Simulation summary

UOSe (uranium oxyselenide) in No. 129, neutral vacant U site (Vac_U), calculated in a cell of 24 atoms / HSE / total magnetization of the cell 10.08 Bohr magnetons / maximum local spin moment 1.573 Bohr magnetons
NaBC in No. 187, B-site Ge (Ge_B), site fraction 1/12 / MS-PBEl (remark: doubtful) / total magnetization of the cell 0.188 Bohr magnetons / maximum local spin moment 0.019 Bohr magnetons
TiSi2C3 in Cm, Al substituting for Si (site 1 of 4), 1 in 16 / r2SCAN+D3(BJ) (remark: doubtful: the cell isn't fully relaxed) / total magnetization of the cell 1 Bohr magnetons / maximum local spin moment 0.314 Bohr magnetons
CrSrLiF6 in No. 149, neutral interstitial H atom (H_i), calculated in a cell of 27 atoms / GGA-PBEsol / total magnetization of the cell 10 Bohr magnetons
Cd4HgZn3Se8 in P3m1, As substituting for Se (site 4 of 8), 1 in 24 / DFT-LDA (remark: doubtful) / total magnetization of the cell 0.452 Bohr magnetons / maximum local spin moment 0.194 Bohr magnetons
ferroelectric LiNbO3 in R3c, neutral Nb vacancy, 40-atom cell / GGA-PBEsol / total magnetization of the cell 5 Bohr magnetons / maximum local spin moment 0.818 Bohr magnetons
La2Sr2O5 in No. 64, La-site Hf (Hf_La), site fraction 1/8 / optB88-vdW / total magnetization of the cell 1 Bohr magnetons / maximum local spin moment 0.318 Bohr magnetons
Sr2CoCuP2 in P-6m2, neutral Sr vacancy, 24-atom cell / HSE12s (remark: doubtful) / total magnetization of the cell 7.001 Bohr magnetons
In4Ca2O7N in No. 1, two widely spaced dopants / GGA-PBEsol / total magnetization of the cell 2 Bohr magnetons / maximum local spin moment 0.589 Bohr magnetons / defect pairing energy (negative when pairing is favourable) -0.030 eV
CuInTe2 in I-42d, Ni substituting for Cu, 1 in 10 / GGA-PBEsol (remark: doubtful) / total magnetization of the cell 0.272 Bohr magnetons / maximum local spin moment 0.141 Bohr magnetons
Ca2BiSbO6 in R-3, W substituting for Sb, 1 in 4 / PBEsol+SOC (remark: doubtful: the moment doesn't fit the electron count, so bands are partly filled on this k-mesh) / total magnetization of the cell 0.647 Bohr magnetons / maximum local spin moment 0.334 Bohr magnetons / highest atom-resolved orbital moment mL in absolute value 0.130 Bohr magnetons
AlGa3SiO8 in No. 8, O-site N (N_O) (site 6 of 8), site fraction 1/16 / GGA-PBEsol / total magnetization of the cell 1 Bohr magnetons / maximum local spin moment 0.529 Bohr magnetons